Simulation summary

When Li3Cr3TiO8 [C2/m, monoclinic] is calculated with PBE+U, the maximum local spin moment is 2.920 μB.